Q: What does rev-vdW-DF2 give for ordered W0.25Mo0.75Se0.25Te1.75 [P3m1, No. 156] (-3% [11-20] uniaxial strain)?
A: The theoretical band-gap energy is 0.41 eV.

Q: What does DFT (r2SCAN) give for Na2Li3CrF8 [R-3m, No. 166]?
A: The magnetization M is 0.21 μ_B/atom.

Task: estimate the DFT (PBEsol) result for LaLuAl2O6 [Imm2, No. 44] (biaxial ε∥ = -1.5%, (100) plane).
Answer: total energy per atom referenced to zero strain 6.979 meV per atom and mean in-plane stress (negative in compression) -6.993 GPa

Q: What does DFT (r2SCAN) give for Mo5B2Si [I4/mcm] (remark: doubtful: it includes the strain energy of another functional's geometry)?
A: The formation energy from the elements is -0.42 eV/atom.

Q: What does DFT (PBEsol) give for inverse trirutile Cr2WO6 [P4_2/mnm, No. 136] (ferromagnetically ordered)?
A: The formation energy from the elements is -2.11 eV/atom.

Q: What does HSE06@PBE give for ordered GaP0.4As0.4Sb0.2 [Cm, No. 8] (biaxial ε∥ = -1.5%, (001) plane)?
A: The theoretical minimum vertical band gap is 1.357 eV.

Task: estimate the PBE+U result for titania [P6_222, No. 180].
Answer: theoretical band-gap energy 3.54 eV
Experimentally, TiO2 (TiO2(B)) has a band gap of 3.0 eV (n-type).

Q: What does DFT (PBEsol) give for sodium lanthanum titanate [P4/mmm, No. 123] (remark: doubtful)?
A: The hole conductivity effective mass (directional harmonic mean) is 1.220 m0.

Q: What does r2SCAN+D3(BJ) give for ordered W0.5Mo0.5S0.25Se1.75 [Pm, No. 6] (+4.5% biaxial strain in (001), no Poisson relaxation)?
A: The effective mass of electrons is 0.52 m0.

Task: estimate the PBE+D3(BJ) result for As2Sb2Se3Te3 [Cm].
Answer: As-site bond length averaged over the 6 nearest neighbours 2.866 Å

Q: What does r2SCAN+D3(BJ) give for ordered SnS1.5Se0.5 [Cm, No. 8] (biaxial ε∥ = -1.5%, (100) plane)?
A: The volume is 23.4 A^3/atom.

Task: estimate the HSE06@PBE result for ordered Si0.5Ge2.5N4 [Pm, No. 6] (+1.5% biaxial strain in (001), no Poisson relaxation).
Answer: theoretical minimum vertical band gap 3.712 eV

Task: estimate the revPBE result for PtCu3 [P2/m, No. 10].
Answer: theoretical band-gap energy 0.00 eV
In experiments on PtCu3 (disordered fcc (A1), Fm-3m), the band gap is 0 eV (metallic, no gap).

Q: What does PBEsol+D3(BJ) give for ordered Ga0.5Al0.5N [Cm, No. 8]?
A: The hole conductivity effective mass (directional harmonic mean) is 0.592 m0.

Q: What does DFT (PBEsol) give for SrPdGa3 [Cmcm, No. 63] (+2% [100] uniaxial strain)?
A: The DOS near EF (about ±0.2 eV) is 0.302 states/eV per atom, the total energy per atom referenced to zero strain is 2.206 meV per atom and the applied uniaxial stress (σ > 0 for tension) is 1.613 GPa.

Q: What does PBE+D3(BJ) give for VPtSSe3 [P3m1, No. 156] (biaxial ε∥ = -1.5%, (0001) plane)?
A: The DOS near EF (about ±0.2 eV) is 0.431 states/eV per atom, the spin polarization ratio near the Fermi energy is 73.67 %, the largest local spin magnetic moment μ_spin is 1.333 Bohr magnetons, the total energy per atom referenced to zero strain is 3.928 meV per atom and the mean in-plane stress (negative in compression) is -2.180 GPa.